Computed values

With HSEsol, we obtain for LaFeO3 in R-3c (spins up-down-up-down) a net magnetization of 0.00 Bohr magnetons per atom. Experiment gives LaFeO3 (orthorhombic perovskite, Pnma) a saturation moment per atom of 0.0088 μB (single crystal, in a saturating field, weak ferromagnetic moment of canted antiferromagnet, bulk).
Calculations on PdAuSb4 in P4/mmm, tetragonal with HSEsol yield a calculated E_gap of 0.00 eV.
With PBEsol, we obtain for Mg3TiRh4 in P4/mmm, tetragonal (+2.4% uniaxial strain along [001]) an average DOS within approximately ±0.2 eV of the Fermi level of 0.387 states/eV per atom and a uniaxial stress (+ tensile, − compressive) of 3.257 GPa.
Calculations on Tl4Se5Te in I4/m (at 1 GPa) with PET-OMat-S (machine-learned potential) yield a cell volume per atom of 28.0 Å³/atom.
With PET-OMat-S (machine-learned potential), we obtain for Hf2MgSi2 in Immm, orthorhombic a cell volume per atom of 17.6 Å³/atom.
Calculations on Ni3PtAg5 in Imm2, orthorhombic (spins alternating (100) planes) with BEEF-vdW (remark: doubtful: a label or description may not fit the structure that was computed) yield an average DOS within approximately ±0.4 eV of the Fermi level of 0.966 states/eV per atom and a maximum spin magnetic moment on a single atom of 0.393 μ_B.
Calculations on nickeline (nickel arsenide) in P63/mmc, hexagonal (-1.5% biaxial strain in the (10-10) plane) with LDA (remark: without LO-TO splitting) yield a maximum zone-center phonon frequency (no LO-TO splitting) of 339 cm-1.
Calculations on C15H7Cl2N4O2 in P21/c, monoclinic (at 1 GPa) with r2SCAN+D4 yield a calculated E_gap of 0.33 eV.